| Crystal | Symmetry | Case | Theory | Remark | Heat of formation [eV per atom] | lab value |
|---|---|---|---|---|---|---|
| SiZrN$_{2}$ | P4/mmm | - | rev-vdW-DF2 | - | -0.74 | - |
| VMoS$_{4}$ | C2/m | - | r2SCAN | doubtful: it includes the strain energy of another functional's geometry | -0.85 | - |
| Sn2SiGeO8 | Immm | - | LDA | doubtful: it includes the strain energy of another functional's geometry | -2.19 | - |
| BaCaHf$_{2}$O$_{6}$ | P4/mmm | - | PBEsol | - | -3.33 | - |
| AuCuO4Cl2 | - | sheet | SevenNet-0 (machine-learned potential) | - | -0.17 | - |
| Re$_{2}$Al | I4/mmm | - | PET-OMAD-S (machine-learned potential) | - | -0.23 | - |
| alpha-GeS | - | - | rVV10 | - | -0.43 | formation enthalpy = -69 kJ/mol (298 K) |
| TaZrTe$_{4}$ | P2/m | - | SevenNet-0 (machine-learned potential) | doubtful: it includes the strain energy of another functional's geometry | -0.61 | - |
| ErYZnCd | F$\bar{4}$3m | - | PET-OMat-S (machine-learned potential) | - | -0.33 | - |
| Ag$_{4}$Bi$_{3}$Sb | P$\bar{6}$m2 | - | MACE-MPA-0 (machine-learned potential) | - | 0.06 | - |
| W2C | P-31m | - | PET-OMAD-S (machine-learned potential) | - | -0.07 | W2C (phase not stated): formation enthalpy = -6.3 kcal/mol (298 K, combustion calorimetry) |
| AlBN2 | P3m1 | - | r²SCAN+rVV10 | - | -1.21 | - |
| Ga$_{8}$P$_{3}$As$_{3}$Sb$_{2}$ | Pm | - | PET-MAD-S 1.6 (machine-learned potential) | - | -0.38 | - |
| Sn$_{5}$Ge$_{3}$O$_{8}$ | P4mm | P4mm configuration, 33% heteroatomic pairs | optB86b-vdW | doubtful: it includes the strain energy of another functional's geometry | -1.39 | - |
| LiCl | P6$_{3}$mc | - | PET-OMAD-S+D3(BJ) (machine-learned potential) | - | -1.93 | LiCl (phase not stated): formation enthalpy = -97.6 kcal/mol (from solid metal and gaseous halogen) |
| Ni$_{3}$Pb$_{2}$ | R$\bar{3}$m | - | PET-OMat-S (machine-learned potential) | - | 0.11 | - |